LDA gives NaCrSe2 (space group R-3m) (+1.5% uniaxial strain along [1-100], other dimensions held) (remark: doubtful) a hole mass (harmonic mean over directions) of 2.782 m_e.
optB88-vdW gives ZnSn3O4 (space group P4mm) (on the lattice of CdSn3O4) a hole mass (harmonic mean over directions) of 1.213 m_e.
r²SCAN gives a free-standing 2D crystal of WMoSe₄ a hole mass (harmonic mean over directions) of 0.501 m_e.
r²SCAN predicts that SrGa2HfO6 (space group Imm2) (remark: doubtful) has a hole mass (harmonic mean over directions) of 1.607 m_e.
GFN1-xTB (tight binding) predicts that TiS₂ (space group I4̄2d, No. 122) (0.5 GPa) (remark: doubtful: it relaxed to a cell whose proportions differ from the given one's by over 8%) has a hole mass (harmonic mean over directions) of 2.568 m_e.
GGA-PBEsol predicts that In₂Ga₄ScAlSe₁₂ (space group P1, No. 1) (biaxial ε∥ = -0.75%, (010) plane) has a hole mass (harmonic mean over directions) of 0.812 m_e, an energy relative to the unstrained cell of 0.427 meV/atom and a mean in-plane stress, positive in tension of -0.382 GPa.
GGA-PBEsol gives a free-standing 2D crystal of W₃S₄Se₂ a hole mass (harmonic mean over directions) of 0.437 m_e.
LDA predicts that CaMnO₂ (space group C2/m, No. 12) (biaxial ε∥ = -2.4%, (001) plane) (remark: doubtful) has a hole mass (harmonic mean over directions) of 1.333 m_e.
GGA-PBEsol predicts that InAlSb₂ (space group Cm, No. 8) ((010) biaxial strain, ε∥ = +1.5%, ε⊥ = 0) (remark: doubtful: the gap is so narrow that the bands may be inverted) has a hole mass (harmonic mean over directions) of 0.055 m_e.
GGA-PBE predicts that Na₂S₃ (space group Cmc2₁, No. 36) (remark: doubtful) has a hole mass (harmonic mean over directions) of 1.527 m_e.
rev-vdW-DF2 predicts that BePbF₄ (space group Pnma, No. 62) (1 GPa) (remark: doubtful) has a hole mass (harmonic mean over directions) of 3.275 m_e.
PBEsol+D3 predicts that pyrite-type SnO₂ (6 GPa) (remark: doubtful) has a hole mass (harmonic mean over directions) of 2.352 m_e.